Formula	Space group	Functional	Remark	Result
C15H10N2O	P-1	r2SCAN+rVV10	-	energy of formation 0.03 eV/atom
CaYZn2	Fm-3m	r2SCAN meta-GGA	-	wavelength (dip in reflectance) 630 nm; reflectance (dip in reflectance) 44 %
HfTiMnIn	P4mm	r2SCAN meta-GGA	-	electrons per atom (filled shells, Hf 5d) 3.1; band centre from the Fermi level (filled shells, Hf 5d) -2.12 eV; electrons per atom (filled shells, Ti 3d) 2.9; band centre from the Fermi level (filled shells, Ti 3d) -1.63 eV; electrons per atom (filled shells, Mn 3d) 5.8; band centre from the Fermi level (filled shells, Mn 3d) -2.04 eV
Y2ScZrSb4	P2/m	r2SCAN+rVV10	-	shear modulus 44.8 GPa; Young's modulus 112 GPa; Poisson ratio 0.25; density 6.15 g/cm³; hydrostatic bulk modulus 75.7 GPa; universal anisotropy index 1.3
Fr2KMoF6	Fm-3m	r2SCAN+U	-	effective density of valence states at 300 K 4.1e+21 per cm³; distance to the next valence band of its spin 0.00 eV
KInH	R-3m	HSE06 hybrid DFT	-	calculated band gap with spin-orbit coupling 0.00 eV
CaUS3	Pnma	HSE06 hybrid DFT	-	calculated least direct gap 2.02 eV
Tl2ZnGeTe4	I-42m	r2SCAN+rVV10	-	gap slope with pressure -186 meV/GPa; calculated gap slope with log volume 5.31 eV; calculated least direct gap slope with log volume 4.47 eV; hydrostatic bulk modulus 28.5 GPa
Ti2AuN	Cmcm	r2SCAN meta-GGA	metallic, and in good metals electrons carry most of the heat	bulk over shear modulus 2.44; longitudinal sound speed 5.52 km/s; transverse sound speed 2.84 km/s; mean sound speed 3.18 km/s; Debye temperature 401 K; minimum lattice thermal conductivity 1.1 W/(m K)
Ca2LaIn9	P4/mmm	r2SCAN meta-GGA	-	electrons per atom (filled shells, La 5d) 2.5; band centre from the Fermi level (filled shells, La 5d) -2.15 eV; electrons per atom (filled shells, La 4f) 0.1; band centre from the Fermi level (filled shells, La 4f) -1.22 eV; electrons per atom (filled shells, In 5s) 1.2; band centre from the Fermi level (filled shells, In 5s) -5.13 eV
NaPaTe2	R-3m	HSE06 hybrid DFT	-	calculated band gap 0.00 eV
BaCrAsO6	P312	r2SCAN+U	-	shear modulus 45.4 GPa; Young's modulus 120 GPa; Poisson ratio 0.32; density 4.89 g/cm³; hydrostatic bulk modulus 100 GPa; universal anisotropy index 2.0